First-principles data

Crystal	Case	Functional	Remark	E_onset (O K-edge, σ = 0.25 Mb) [eV]	Center of mass of the O K-edge XAS spectrum between 528 and 548 eV [eV]	O K-edge XANES peak energy (peak 1 of 2) [eV]	O K-edge absorption peak energy (2nd of 2 peaks) [eV]
InGaZnO4 (amorphous, quench rate = 3 K/ps)	O atom (neighbours Ga at 1.83 Å (which has 4 O), Zn at 1.97 Å (5 O), In at 2.15 Å (5 O)), quenched structure 6, no defects, broadening of 1 eV, energy axis shifted so the ZnO peak matches experiment	LAK with a full core hole on r2SCAN geometries	such values missed their lab check; a learned potential made the glass	532.01	538.47	535.3	543.1